First-principles data

trigonal Li₂CaN in P3m1; r2SCAN; shear modulus: 14 GPa; Young's modulus: 37 GPa
orthorhombic CsMnO₂ in Pbca; r²SCAN+U; net magnetic moment: 1.00 μB/atom
tetragonal MgI₂ in P4₂/mnm; HSE06; net magnetic moment: 0.00 μB/atom
Ni2B in Fm-3m, spin-orbit: if heavy; r2SCAN; phonon-limited resistivity at 300 K along the best direction: 5.69 μΩ cm; ratio of the highest to the lowest resistivity by direction: 1.00; phonon-limited resistivity at 77 K by Ziman's formula in r2SCAN, with any correction for spin-orbit coupling: 0.69 μΩ cm; rise of the phonon-limited resistivity with temperature at 300 K in r2SCAN, with any correction for spin-orbit coupling: 0.405 % per K; Drude lifetime of the electrons at 300 K in r2SCAN, with any correction for spin-orbit coupling: 21.9 fs; plasma energy in r2SCAN, with any correction for spin-orbit coupling: 6.26 eV